First-principles data

| crystal | space group | theory | result |
|---|---|---|---|
| Sc2Hf2Zr3 | C2/m | r2SCAN | interband contribution to ε2 at 3 eV 15; interband contribution to ε2 at 5 eV 6.7 |
| Mg8Ga2Ge | C2/m | r2SCAN | interband contribution to ε2 at 0.5 eV 49; interband contribution to ε2 at 0.75 eV 42; interband contribution to ε2 at 1 eV 38; interband contribution to ε2 at 1.25 eV 38; interband contribution to ε2 at 1.5 eV 42; interband contribution to ε2 at 2 eV 35 |
| Mg6PtGa | I4/mmm | r2SCAN | interband contribution to ε2 at 0.5 eV 85; interband contribution to ε2 at 0.75 eV 67; interband contribution to ε2 at 1 eV 64; interband contribution to ε2 at 1.25 eV 44; interband contribution to ε2 at 1.5 eV 32; interband contribution to ε2 at 2 eV 17 |
| NbIn2 | P4/mmm | r2SCAN | interband contribution to ε2 at 0.5 eV 36; interband contribution to ε2 at 0.75 eV 38; interband contribution to ε2 at 1 eV 27; interband contribution to ε2 at 1.25 eV 16; interband contribution to ε2 at 1.5 eV 16; interband contribution to ε2 at 2 eV 18 |
| In₂Te₃ | #164 | r2SCAN+rVV10 | interband contribution to ε2 at 0.5 eV 8.0; interband contribution to ε2 at 0.75 eV 4.0; interband contribution to ε2 at 1 eV 2.5; interband contribution to ε2 at 1.25 eV 2.7; interband contribution to ε2 at 1.5 eV 3.3; interband contribution to ε2 at 2 eV 8.4 |
| Rh₂In₃ | #164 | r2SCAN | interband contribution to ε2 at 3 eV 8.1; interband contribution to ε2 at 5 eV 8.5 |
| Y₃Co₂B₂N₃ | #139 | r2SCAN | interband contribution to ε2 at 0.5 eV 9.9; interband contribution to ε2 at 0.75 eV 12; interband contribution to ε2 at 1 eV 21; interband contribution to ε2 at 1.25 eV 18; interband contribution to ε2 at 1.5 eV 9.9; interband contribution to ε2 at 2 eV 9.8 |
| Cu₃Au₄Al | #139 | r2SCAN | interband contribution to ε2 at 3 eV 9.1; interband contribution to ε2 at 5 eV 4.8 |
| ScNb₅C₅ | #12 | r2SCAN | interband contribution to ε2 at 0.5 eV 56; interband contribution to ε2 at 0.75 eV 37; interband contribution to ε2 at 1 eV 29; interband contribution to ε2 at 1.25 eV 24; interband contribution to ε2 at 1.5 eV 21; interband contribution to ε2 at 2 eV 20 |
| NiPdGaAl | #216 | r2SCAN | interband contribution to ε2 at 0.5 eV 2.3; interband contribution to ε2 at 0.75 eV 1.9; interband contribution to ε2 at 1 eV 0.83; interband contribution to ε2 at 1.25 eV 1.4; interband contribution to ε2 at 1.5 eV 2.9; interband contribution to ε2 at 2 eV 5.2 |
| La₂Pt₄InSb₃ | #115 | r2SCAN | interband contribution to ε2 at 0.5 eV 51; interband contribution to ε2 at 0.75 eV 30; interband contribution to ε2 at 1 eV 20; interband contribution to ε2 at 1.25 eV 13; interband contribution to ε2 at 1.5 eV 14; interband contribution to ε2 at 2 eV 16 |
| LaYRu | #14 | r2SCAN | interband contribution to ε2 at 0.5 eV 55; interband contribution to ε2 at 0.75 eV 42; interband contribution to ε2 at 1 eV 34; interband contribution to ε2 at 1.25 eV 25; interband contribution to ε2 at 1.5 eV 21; interband contribution to ε2 at 2 eV 19 |